trigonal Sn2PbSeTe2 (P3m1), (11-20) surface plane, 8.8-Å-thick slab
functional: DFT (PBEsol)
E_vac − E_CBM: 3.97 eV

orthorhombic HfZr2TiN4 (Cmmm), carbon on the nitrogen site (next to 2 Hf, 2 Ti and 2 Zr), 25% C-doped
functional: DFT (PBE)
a: 6.414 Å
b-axis length: 9.095 Å
cell parameter along the c axis: 3.206 Å
average distance from the impurity site to the 6 nearest atoms: 2.250 Å
relative change in mean atomic volume: 1.605 %

trigonal CoNi3Ag4Cu8 (P3m1)
functional: PET-OMat-S (machine-learned potential)
bulk modulus K: 134 GPa

orthorhombic TiTaSi4 (Amm2), neutral vacant silicon site (site 3 of 4), vs. pure elements, 30 atoms/cell
functional: r2SCAN meta-GGA
formation energy: 0.19 eV